DFT results

compound  space group  system  method  calculated smallest direct gap [eV]
(100)-oriented AlCu2InSe4 surface  I-42m  11.3 Å slab  DFT-HSE06  1.372
Ba2MgB2S6  C2/m  (100) surface, 14.9 Å film  DFT-r2SCAN  1.960